Q: What does DFT (PBEsol) give for Ag4RhCu (I422) (cell parameters taken from Mg4RhCu) (remark: without LO-TO splitting)?
A: The maximum zone-center phonon frequency (no LO-TO splitting) is 204 cm⁻¹.

Q: What does PET-OMat-S (machine-learned potential) give for ordered Ga0.6Al0.4As0.8Sb0.2 (R3m) (remark: without LO-TO splitting)?
A: The maximum zone-center phonon frequency (no LO-TO splitting) is 357 cm⁻¹.